Computed values

YNiGa2 (R-3m) by GGA-PBEsol -> near-Fermi-level density of states (DOS, window half-width ≈ 0.2 eV) 0.537 states/eV per atom, average electron speed at the Fermi level 4.568 10⁵ m/s, polycrystalline shear modulus in the Voigt-Reuss-Hill approximation 52.74 GPa, polycrystalline Young's modulus (Hill) 134.6 GPa, elastic stiffness constant C11 205.8 GPa, elastic stiffness constant C12 72.83 GPa
Al4Ag (C2/m) by r²SCAN -> near-Fermi-level density of states (DOS, window half-width ≈ 0.2 eV) 0.333 states/eV per atom, intraband plasma frequency ωp (isotropic average) 9.141 eV, mean ρ0 × λ over crystal directions 7.649 10⁻¹⁶ Ω m²
Cu3InPd2 (P4/mmm) by BEEF-vdW -> near-Fermi-level density of states (DOS, window half-width ≈ 0.2 eV) 0.315 states/eV per atom
Ir3V (Pm-3m) by GGA-PBEsol -> near-Fermi-level density of states (DOS, window half-width ≈ 0.2 eV) 0.563 states/eV per atom, average electron speed at the Fermi level 4.641 10⁵ m/s, polycrystalline shear modulus in the Voigt-Reuss-Hill approximation 235.0 GPa, polycrystalline Young's modulus (Hill) 578.1 GPa, elastic stiffness constant C11 588.2 GPa, elastic stiffness constant C12 241.7 GPa
InAg (P2_1/m) by HISS -> near-Fermi-level density of states (DOS, window half-width ≈ 0.2 eV) 0.258 states/eV per atom, average electron speed at the Fermi level 11.66 10⁵ m/s
Cu5Ti (Cmmm) by AM05 -> near-Fermi-level density of states (DOS, window half-width ≈ 0.2 eV) 0.785 states/eV per atom
In3PtRh2Mg3 (P-62m) by HISS -> near-Fermi-level density of states (DOS, window half-width ≈ 0.2 eV) 0.315 states/eV per atom
Al6CuCa (P4/mmm) by vdW-DF-cx -> near-Fermi-level density of states (DOS, window half-width ≈ 0.2 eV) 0.229 states/eV per atom
AgNi3 (Pm-3m), using the Ni3In cell parameters by rVV10 -> near-Fermi-level density of states (DOS, window half-width ≈ 0.2 eV) 1.419 states/eV per atom, average electron speed at the Fermi level 2.389 10⁵ m/s, spin polarisation near the Fermi level -70.80 %, highest spin magnetic moment among all atomic sites 0.546 μ_B
Ag3CaSi2 (Cmmm) by vdW-DF2 -> near-Fermi-level density of states (DOS, window half-width ≈ 0.2 eV) 0.443 states/eV per atom
Ti4Pd (I4/mmm) by GGA-PBEsol -> near-Fermi-level density of states (DOS, window half-width ≈ 0.2 eV) 1.363 states/eV per atom, intraband plasma frequency ωp (isotropic average) 4.315 eV, unscreened plasma energy in the basal plane 4.788 eV, ωp ∥ c 3.163 eV, mean ρ0 × λ over crystal directions 7.823 10⁻¹⁶ Ω m², resistivity–mean free path product in the basal plane 6.405 10⁻¹⁶ Ω m²
L12 Al3Ti, +1% (001) biaxial strain by LDA -> near-Fermi-level density of states (DOS, window half-width ≈ 0.2 eV) 0.607 states/eV per atom, average electron speed at the Fermi level 5.104 10⁵ m/s
W2ZrS2Se4 (P-3m1) by optB88-vdW -> near-Fermi-level density of states (DOS, window half-width ≈ 0.2 eV) 0.371 states/eV per atom, polycrystalline shear modulus in the Voigt-Reuss-Hill approximation 27.36 GPa, polycrystalline Young's modulus (Hill) 66.86 GPa, elastic stiffness constant C11 126.5 GPa, elastic stiffness constant C12 20.24 GPa, elastic stiffness constant C13 16.46 GPa
ZnPd3 (I4/mmm) by r²SCAN -> near-Fermi-level density of states (DOS, window half-width ≈ 0.2 eV) 0.729 states/eV per atom, average electron speed at the Fermi level 2.991 10⁵ m/s
InSb2 (P-3m1) by MS2 -> near-Fermi-level density of states (DOS, window half-width ≈ 0.2 eV) 0.537 states/eV per atom, average electron speed at the Fermi level 10.12 10⁵ m/s
PdTe2 (P-3m1), uniaxially strained by -1% along [11-20] by WC -> near-Fermi-level density of states (DOS, window half-width ≈ 0.2 eV) 0.490 states/eV per atom, average electron speed at the Fermi level 6.367 10⁵ m/s
Zr2VSi2 (P4/mbm) by r²SCAN -> near-Fermi-level density of states (DOS, window half-width ≈ 0.2 eV) 0.516 states/eV per atom
PdNiMnSe6 (P312) by r²SCAN (remark: not the ground state) -> near-Fermi-level density of states (DOS, window half-width ≈ 0.2 eV) 0.325 states/eV per atom, spin polarisation near the Fermi level 22.50 %, highest spin magnetic moment among all atomic sites 3.291 μ_B
Al2Pt2LuMg (P-3m1), using the MgLaPt2Al2 cell parameters by LDA -> near-Fermi-level density of states (DOS, window half-width ≈ 0.2 eV) 0.491 states/eV per atom
NbTaAsN (Pmm2) by r²SCAN -> near-Fermi-level density of states (DOS, window half-width ≈ 0.2 eV) 0.093 states/eV per atom
Ca4GeAs (P4/mmm) by r²SCAN -> near-Fermi-level density of states (DOS, window half-width ≈ 0.2 eV) 0.408 states/eV per atom, intraband plasma frequency ωp (isotropic average) 2.626 eV, unscreened plasma energy in the basal plane 2.525 eV, ωp ∥ c 2.818 eV, mean ρ0 × λ over crystal directions 30.69 10⁻¹⁶ Ω m², resistivity–mean free path product in the basal plane 33.58 10⁻¹⁶ Ω m²
PtNb (P4/mmm) by MS2 -> near-Fermi-level density of states (DOS, window half-width ≈ 0.2 eV) 0.555 states/eV per atom, average electron speed at the Fermi level 6.406 10⁵ m/s
GaCu4La (Cmmm) by r2SCAN+SOC -> near-Fermi-level density of states (DOS, window half-width ≈ 0.2 eV) 0.461 states/eV per atom
Zn2Zr (P6_3/mmc) by WC -> near-Fermi-level density of states (DOS, window half-width ≈ 0.2 eV) 0.317 states/eV per atom
Mo2TaSi6 (C222) by GGA-PBEsol -> near-Fermi-level density of states (DOS, window half-width ≈ 0.2 eV) 0.283 states/eV per atom, polycrystalline shear modulus in the Voigt-Reuss-Hill approximation 160.4 GPa, polycrystalline Young's modulus (Hill) 384.2 GPa, Poisson's ratio (Voigt–Reuss–Hill average) 0.198, polycrystalline longitudinal elastic wave velocity vl 7.607 km s⁻¹, polycrystalline shear wave velocity 4.669 km s⁻¹
C15 NbCr2 (Fd-3m), -1.2% uniaxial strain along [110] by SCAN -> near-Fermi-level density of states (DOS, window half-width ≈ 0.2 eV) 1.056 states/eV per atom
AlNi2 (I4/mcm), at 8 GPa by r²SCAN -> near-Fermi-level density of states (DOS, window half-width ≈ 0.2 eV) 0.555 states/eV per atom
AuZn2Al (I-4m2) by r²SCAN -> near-Fermi-level density of states (DOS, window half-width ≈ 0.2 eV) 0.343 states/eV per atom, average electron speed at the Fermi level 10.39 10⁵ m/s, intraband plasma frequency ωp (isotropic average) 9.108 eV, unscreened plasma energy in the basal plane 9.042 eV, ωp ∥ c 9.239 eV, mean ρ0 × λ over crystal directions 7.350 10⁻¹⁶ Ω m²
Cu7Au (Fm-3m) by HSE06 -> near-Fermi-level density of states (DOS, window half-width ≈ 0.2 eV) 0.252 states/eV per atom
W (Im-3m) by rSCAN -> near-Fermi-level density of states (DOS, window half-width ≈ 0.2 eV) 0.403 states/eV per atom, average electron speed at the Fermi level 8.492 10⁵ m/s
SrZn2Ge2 (C2/m) by HSE12s -> near-Fermi-level density of states (DOS, window half-width ≈ 0.2 eV) 0.080 states/eV per atom
Al4CuAg2Ir (P3m1), uniaxially strained by -1.6% along [11-20] by r2SCAN+rVV10+SOC -> near-Fermi-level density of states (DOS, window half-width ≈ 0.2 eV) 0.220 states/eV per atom